At the r2SCAN meta-GGA level, a Zn atom (bonded to 4 O; 3.90 Å from the defect) at an O vacancy (charge 0; the missing O was bonded to 1 In, 1 Ga and 2 Zn; nearest metals In at 1.5 Å, Ga at 1.8 Å, Zn at 2.2 Å, Zn at 2.7 Å and Ga at 3.5 Å) in a-InGaZnO4 obtained at a quenching rate of 3 K ps⁻¹ (remark: not checked against measurements; a learned potential made the glass; includes a lasting rearrangement of the glass; with the core hole its sign may differ) shows an initial-state zinc 1s core-electron binding energy minus its mean value in the film without defects of 0.17 eV and a Zn 1s binding energy shift in the initial-state approximation, relative to the same atom without the defect of 0.01 eV.